Simulation summary

We ran SevenNet-0 (machine-learned potential) on ordered HfSnS3.5Se0.5 (Cm, monoclinic) (biaxially strained by -2% in the (001) plane) and found that its atomic volume is 23.5 Å³/atom.

We ran DFT-LDA on Ti2AlC MAX phase (P63/mmc) and found that its atomic volume is 13.4 Å³/atom.